{"formula": "GeSiN2O", "sg": "Pmm2, no. 25", "case": "neutral antisite Si on the Ge sublattice, 40-atom cell, from the pure elements", "xc": "PBEsol", "remark": "doubtful: the cell isn't fully relaxed", "E_form [eV]": -2.78}
{"formula": "Cu2HgSiS2Se2", "sg": "C2, no. 5", "xc": "HSE06", "calculated max. energy gap near EF [eV]": 1.290, "calculated HOMO-LUMO gap [eV]": 1.290}
{"formula": "PdCu4Sb", "sg": "F-43m, no. 216", "case": "neutral Sb vacancy, 24-atom cell, from the pure elements", "xc": "r2SCAN", "E_form [eV]": 1.96}
{"formula": "In4NAs3", "sg": "Amm2, no. 38", "case": "Ge-for-As substitution (site 1 of 2), 1 in 12", "xc": "WC", "DOS within ~0.4 eV of EF [states/eV per atom]": 0.226}
{"formula": "WRhPtNi(100) surface", "sg": "I-4m2, no. 119", "case": "7.6 Å film", "xc": "r2SCAN", "surface energy per unit area [J/m^2]": 2.90}
{"formula": "Mn3Ni2(101) surface", "sg": "P4/mmm, no. 123", "case": "10.8 Å film", "xc": "r²SCAN+rVV10", "remark": "doubtful: it includes the strain energy of another functional's geometry", "surface energy per unit area [J/m^2]": 2.29}
{"formula": "TiTaWMo", "sg": "F-43m, no. 216", "case": "neutral antisite Mo on the W sublattice, 32-atom cell", "xc": "HSE06", "DOS within ~0.4 eV of EF [states/eV per atom]": 0.990}
{"formula": "Sc5ZrAu4(110) surface", "sg": "P4/mmm, no. 123", "case": "4.7 Å film", "xc": "r2SCAN", "DOS within ~0.2 eV of EF [states/eV per atom]": 0.995}
{"formula": "AgAl5(10-10) surface", "sg": "P-3m1, no. 164", "case": "12.4 Å film", "xc": "mBEEF", "DOS within ~0.2 eV of EF [states/eV per atom]": 0.355}
{"formula": "SrMgAgAl2", "sg": "Imm2, no. 44", "xc": "BEEF-vdW", "DOS within ~0.2 eV of EF [states/eV per atom]": 0.503}
{"formula": "ordered Hg0.75Cd0.25Te", "sg": "Pc, no. 7", "xc": "HSE06", "calculated VBM–CBM gap [eV]": 0.24}
{"formula": "Mo2Ru3Ni3", "sg": "P-6m2", "xc": "PBEsol", "DOS within ~0.4 eV of EF [states/eV per atom]": 0.822}